DFT results

Zn5S3Te2 (C2), (100) surface, 4.5 Å film / DFT (PBEsol) / surface formation energy: 0.59 J/m2